Computed values

| compound | symmetry | case | method | remark | result |
|---|---|---|---|---|---|
| Mo(110), with half a layer of O in threefold hollows (2×1) | - | - | r2SCAN+rVV10 | - | electron work function 5.16 eV |
| zinc-blende GeSi | F-43m | Pt on Si's site | r2SCAN with HSE06 band edges | - | highest thermodynamically stable charge state 1 e; minimum stable charge state -1 e |
| rutile-structured TiO2 with 1 gallium substituted for titanium and 1 interstitially incorporated hydrogen per 8 formula units | - | relaxed to zero stress, lowest-energy configuration sampled, SG P1 | DD-PBE0 on r2SCAN+rVV10 geometries | not checked against measurements | computed Eg 3.48 eV |
| monoclinic HfO2 | P2_1/c, no. 14 | vacancy–vacancy defect pair (V_O–V_O), charge +1, spin 1/2, on the O site with 4 Hf at a mean 2.20 Å and the O site with 3 Hf at a mean 2.08 Å, about C1 symmetry, nucleus: Hf with 7 O at 2.04 to 2.25 Å, 3.39 Å from the atom with the most spin | PBEsol on HSE06 geometries | hardly checked against measurements for such a metal; the orbital term is left out, and may be large; the isotropic part lacks core polarization | isotropic hyperfine coupling constant of ¹⁷⁷Hf 11.5 MHz; axial hyperfine constant b of hafnium-177 with A∥ = a + 2b 0.30 MHz |